Compound  Case  Functional  Remark  Reacting Ti···Br separation at the transition state [Å]  Reacting Br···Cu separation at the transition state [Å]
clean Cu(111)  reaction TiBr4 → TiBr3* + Br* at a full inhibitor layer of butanethiol (bound by BuSH → C4H9S* + ½ H2; 6.1 per nm²), 1.48 nm² surface unit cell  r2SCAN+rVV10  an inhibitor lifts off the surface, over an unknown barrier; includes a rearrangement of the surface; the inhibitors move aside, over an unknown barrier  3.12  2.88